Within r2SCAN, ScZrAs₂ (R3̄m) is found to have a Fermi-level density of states of 0.43 per eV per atom.

La4YBi5 (I4/m) was studied in r2SCAN+rVV10, where its Fermi-level density of states equals 0.088 per eV per atom.

Within r2SCAN, Rh2IrSn4 (C2/m) is found to have a Fermi-level density of states of 0.40 per eV per atom.

Sc4Pt3Ga (R-3m) was studied in r2SCAN, where its Fermi-level density of states equals 0.52 per eV per atom.